Simulation summary

According to r2SCAN+rVV10, the reaction C3H7O* + H2 → iPrOH + H* at a full inhibitor layer of isopropanol (bound by iPrOH → C3H7O* + ½ H2; 5.0 per nm²) on TiN(100) (clean surface) (1.78 nm² cell) (remark: the reference surface relaxed to a lower form) has a H-O distance at the transition state (a bond that the reaction forms) of 1.21 Å, a H-H distance at the transition state (a bond that the reaction breaks) of 1.03 Å, a O-Ti distance at the transition state (a bond that the reaction breaks) of 2.05 Å, a lower bound on the transition state's imaginary frequency of 822 cm-1 and a zero-point correction to the transition-state energy (relative to the separated reactants) of 0.11 eV.

At the optB88-vdW//r2SCAN+rVV10 level, the reaction C2H3O2* + NH3 → AcOH + NH2* at a full inhibitor layer of acetic acid (bound by AcOH + OH* → C2H3O2* + H2O; 0.7 per nm²) on SiOCH, modeled as methylated amorphous SiO2 with 2.8 Si-CH3 and 1.4 OH per nm² (1.45 nm² cell) (remark: r2SCAN+rVV10 missed its lab check on layers' densities and losses; a higher saddle may lie on the way; one patch of a glass that a learned potential made; the slab may have a lower form) shows an activation barrier (from the adsorbed state) of 0.65 eV and a transition-state energy (relative to the separated reactants) of 0.26 eV.

At the transition-state theory on HSE06-D3(BJ)//r2SCAN+rVV10 level, the reaction C6H15Si* + H2O → C6H16OSi + H* at a full inhibitor layer of butyl(dimethylamino)dimethylsilane (bound by SiMe2(nBu)(NMe2) + H* → SiC6H15* + C2H7N; 2.5 per nm²) on amorphous HfO2 with 6.7 OH per nm² (1.19 nm² cell, gas at 10 Pa) (remark: r2SCAN+rVV10 missed its lab check on layers' densities and losses; one patch of a glass that a learned potential made; other bonds change too; the loss may only thin the layer; the saddle may be that of another motion; with estimated vibrations) shows a log10 of the net rate per site in s⁻¹, ignoring competing reactions (150 °C) of -7.0, a log10 of the net rate per site in s⁻¹, ignoring competing reactions (250 °C) of -4.1, a log10 of the net rate per site in s⁻¹, ignoring competing reactions (350 °C) of -2.5 and a log10 of the net rate per site in s⁻¹, ignoring competing reactions (450 °C) of -1.8.

According to r2SCAN+rVV10, the reaction C8H20NSi* → CH2* + C7H18NSi* at a full inhibitor layer of butyl(dimethylamino)dimethylsilane (bound by SiMe2(nBu)(NMe2) → SiC8H20N* + ½ H2; 1.9 per nm²) on bare Ru(0001) (1.57 nm² cell) (remark: this method missed its lab check on layers' densities and losses) has an activation barrier of 0.27 eV.